| compound | space group | case | theory | remark | result |
|---|---|---|---|---|---|
| scandium vanadium boride ScV2B6 | P6/mmm, hexagonal | (10-10) facet, 9.1 Å slab | r2SCAN+D3(BJ)-ATM | - | electron work function 5.42 eV |
| GeSi9C2 | Pmm2 | - | HISS | - | density of states within about 0.4 eV of the Fermi energy 0.008 states/eV per atom |
| yttrium lutetium tantalum oxide YLuTa2O8 | C2, monoclinic | - | HSE06@PBE | - | calculated largest eigenvalue gap in the neighborhood of the Fermi level 6.008 eV; calculated energy of the lowest unoccupied state relative to the highest occupied state 6.008 eV |
| intermetallic Sr2PtZn | Amm2, orthorhombic | Hg_Zn center, 1 in every 6 substituted | PET-OMat-S (machine-learned potential) | - | ΔE_sub -0.20 eV |
| SrAg2SbAs | P4/nmm | (100) surface, 9.2 Å film | DFT (PBEsol) | - | electron work function 4.26 eV |
| wolframite-type ScTaO4 | - | Se_Ta center, 1 in every 4 substituted | WC | - | net magnetic moment of the simulation cell (spin only) 1 μ_B; largest atomic spin magnetic moment 0.186 μ_B |
| intermetallic CaIrIn4 | Pmma, orthorhombic | (001) facet, 7.4 Å slab | r2SCAN+SOC | doubtful: it includes the strain energy of another functional's geometry | γ_surf 0.94 J/m² |
| vanadium antimonide V5Sb4 | I4/m, tetragonal | (110) facet, 13.8 Å slab | optPBE-vdW | - | electron work function 4.51 eV |